Calculated properties

Si(001)-(2×1):H surface (termination intact outside the sites involved), band of the antisymmetric Ge-H stretch of GeH3 bonded to Sn (2 modes per cell) at the reacting site after the step Ge2H6(g) → GeH3* + GeH3* (at the two atoms of one dimer (bare Si and bare Sn)), A_cell = 2.4 nm²; rev-vdW-DF2 (remark: not checked against measurements; the product may have lower forms); out-of-plane IR intensity per cell: 12 km/mol
hydroxylated α-cristobalite SiO2(101) (single silanols, 4.9 OH/nm²), band of the O-H stretch of weakly hydrogen-bonded OH bonded to Si (the lower in wavenumber of 2 such; one mode per cell) at the reacting site before the step O-HfI3* + H → O-HfI2* + HI (earlier: HfI4 binds at O-H and loses I as HI), A_cell = 1.6 nm²; PBEsol (remark: not checked against measurements; rough, from few k-points); in-plane IR intensity per cell (x + y): 890 km/mol